compound & case & method & remark & result \\
\hline
Mo (110), bare & (tert-butylimido)tris(dimethylamido)tantalum adsorbed on a full inhibitor layer of aniline (bound by aniline → C6H6N* + ½ H2; 2.6 per nm²), less one molecule per cell,, 1.54 nm² cell & transition-state theory on rev-vdW-DF2//r2SCAN+rVV10 & not checked against measurements; its electronic state is in doubt; with estimated vibrations & Arrhenius activation energy Ea,des for desorption of the intact molecule, T = 250 °C 0.83 eV; log10 k_des (k_des in s⁻¹) for desorption of the intact molecule at 150 °C 9.8; log10 k_des (k_des in s⁻¹) for desorption of the intact molecule at 250 °C 11.8; log10 k_des (k_des in s⁻¹) for desorption of the intact molecule at 350 °C 13.0 \\
amorphous Al2O3 surface bearing 7.2 OH groups per nm² & MoCl5 adsorbed on a full inhibitor layer of 1,2-ethanedithiol (bound by ethanedithiol + OH* → C2H5S2* + H2O; 2.7 per nm²), 1.11 nm² cell & transition-state theory on optB88-vdW//r2SCAN+rVV10 & not checked against measurements; one patch of a glass that a learned potential made; the reference layer relaxed to a lower form; the slab has a lower form; with estimated vibrations & Arrhenius activation energy Ea,des for desorption of the intact molecule, T = 400 °C 1.35 eV; log10 k_des (k_des in s⁻¹) for desorption of the intact molecule at 250 °C 5.1; log10 k_des (k_des in s⁻¹) for desorption of the intact molecule at 400 °C 8.1; log10 k_des (k_des in s⁻¹) for desorption of the intact molecule at 550 °C 9.9 \\
F/TiN(111) (1 ML, adsorbed at the next-layer N sites) & (cyclopentadienyl)tris(dimethylamido)hafnium adsorbed, 0.93 nm² cell & transition-state theory on optB88-vdW//r2SCAN+rVV10 & not checked against measurements & Arrhenius activation energy Ea,des for desorption of the intact molecule, T = 250 °C 0.82 eV; log10 k_des (k_des in s⁻¹) for desorption of the intact molecule at 150 °C 9.0; log10 k_des (k_des in s⁻¹) for desorption of the intact molecule at 250 °C 10.9; log10 k_des (k_des in s⁻¹) for desorption of the intact molecule at 350 °C 12.2; log10 k_des (k_des in s⁻¹) for desorption of the intact molecule at 450 °C 13.0 \\
amorphous SiO2 surface bearing 4.1 OH groups per nm² & dicarbonyl(cyclopentadienyl)(ethyl)ruthenium adsorbed on a full inhibitor layer of acetic acid (bound by AcOH + OH* → C2H3O2* + H2O; 3.4 per nm²), less one molecule per cell,, 1.45 nm² cell & transition-state theory on HSE06-D3(BJ)//r2SCAN+rVV10 & not checked against measurements; one patch of a glass that a learned potential made; the slab has a lower form; with estimated vibrations & Arrhenius activation energy Ea,des for desorption of the intact molecule, T = 250 °C 0.62 eV; log10 k_des (k_des in s⁻¹) for desorption of the intact molecule at 150 °C 10.5; log10 k_des (k_des in s⁻¹) for desorption of the intact molecule at 250 °C 11.9; log10 k_des (k_des in s⁻¹) for desorption of the intact molecule at 350 °C 12.9 \\